| crystal | space group | system | method | remark | surface energy [J/m²] | measured |
|---|---|---|---|---|---|---|
| face-centered cubic lanthanum metal(110) slab | - | 10.9 Å film | RPBE | doubtful: it includes the strain energy of another functional's geometry | 0.6 | - |
| ZrCuSiP(100) slab | P4/nmm | 5.3 Å film | PET-MAD-S 1.6 (machine-learned potential) | - | 2.0 | - |
| GaAl2P2As(010) slab | Imm2 | 5.9 Å film | PET-OMAD-S (machine-learned potential) | - | 0.9 | - |
| Al3Ag(111) slab | Pm-3m | 9.3 Å film | GGA-PBEsol | - | 0.7 | - |
| Fe3Co(010) slab | Cmmm | 4.0 Å film | GGA-PBEsol | doubtful: it includes the strain energy of another functional's geometry | 3.3 | - |
| hafnium(III) nitride(10-10) slab | P63/mmc | 5.5 Å film | rVV10 | doubtful: it includes the strain energy of another functional's geometry | 2.2 | - |
| bismuth oxytelluride(101) slab | I4/mmm | 11.4 Å film | GGA-PBEsol | - | 0.5 | - |
| ordered W0.25Mo0.75(010) slab | Cmmm | 4.4 Å film | WC | doubtful: it includes the strain energy of another functional's geometry | 3.2 | - |
| In2BSb3(100) slab | Imm2 | 8.4 Å film | r²SCAN | doubtful: it includes the strain energy of another functional's geometry | 0.4 | - |
| In2GaAs2Sb(11-20) slab | P3m1 | 8.6 Å film | WC | doubtful: it includes the strain energy of another functional's geometry | 0.4 | - |
| Zr2N2S(11-20) slab | P63/mmc | 3.6 Å film | DFT-LDA | - | 1.7 | - |
| AgAl | R-3m | (11-20) surface, 5.8 Å film | PET-OMAD-S (machine-learned potential) | - | 1.1 | - |
| In2GaP2Sb(11-20) slab | P3m1 | 4.3 Å film | r²SCAN | doubtful: it includes the strain energy of another functional's geometry | 0.4 | - |
| L10 PtPd(101) slab | P4/mmm | 13.5 Å film | GGA-PBE | doubtful: it includes the strain energy of another functional's geometry | 1.3 | - |
| In | I4/mmm | (001) surface, 13.7 Å film | optB88-vdW | - | 0.5 | In (I4/mmm): mean surface energy = 0.6 J/m² |
| Na3Bi | Fm-3m | (110) surface, 13.4 Å film | GGA-PBEsol | - | 0.4 | - |
| ordered Sc0.5In0.5N(100) slab | C2/m | 20.4 Å film | DFT-LDA | - | 1.2 | - |
| ordered Hf0.5Ti0.5C(10-10) slab | R-3m | 4.6 Å film | r²SCAN | doubtful: it includes the strain energy of another functional's geometry | 4.3 | - |
| GaBSb2(11-20) slab | P3m1 | 7.9 Å film | PET-OMat-S (machine-learned potential) | - | 0.4 | - |
| scheelite-type zirconium(IV) silicate(001) slab | - | 8.0 Å film | SevenNet-0 (machine-learned potential) | - | 0.8 | - |
| MgSb2 | P21/m | (010) surface, 8.1 Å film | GGA-PBE | doubtful: it includes the strain energy of another functional's geometry | 0.3 | - |
| TiMoN(110) slab | Imma | 5.9 Å film | SevenNet-l3i5 (machine-learned potential) | - | 2.2 | - |
| VWSi4(010) slab | Cmmm | 3.9 Å film | r²SCAN | doubtful: it includes the strain energy of another functional's geometry | 2.4 | - |
| ordered PtGe0.5Si0.5(010) slab | P21/m | 5.5 Å film | BLYP | doubtful: it includes the strain energy of another functional's geometry | 0.9 | - |